First-principles data

Within DD-RSH-CAM, Ti incorporated on the B sublattice in cubic BAs (#216) is found to have a nearest-neighbour Ti–B distance, charge state 0 of 2.21 Å, an off-centre displacement of the Ti atom at charge 0 of 1.89 Å, a nearest-neighbour Ti–B distance, charge state -1 of 2.17 Å and an off-centre displacement of the Ti atom at charge -1 of 1.99 Å.